{"compound": "Al₂AsGa₂P₃", "space_group": "Fmm2, No. 42", "system": "Ge_{Al} defect, sublattice concentration 1/8", "method": "DFT-PBEsol", "theoretical widest gap near the Fermi level [eV]": 1.154, "theoretical gap between filled and empty levels [eV]": 0.000}
{"compound": "CdMg₃O₆Zn₂", "space_group": "Cm, No. 8", "method": "HSE06@PBE", "theoretical widest gap near the Fermi level [eV]": 2.919, "theoretical gap between filled and empty levels [eV]": 2.919}
{"compound": "Sn3Ge3N8", "space_group": "R-3m", "system": "Cr substituting for Ge (4-fold site), 1 in 6", "method": "DFT (LDA)", "remark": "doubtful", "theoretical widest gap near the Fermi level [eV]": 0.726}
{"compound": "B₃H₃K", "space_group": "Fm-3m, No. 225", "method": "PBE+D3", "theoretical widest gap near the Fermi level [eV]": 4.977, "theoretical gap between filled and empty levels [eV]": 4.977}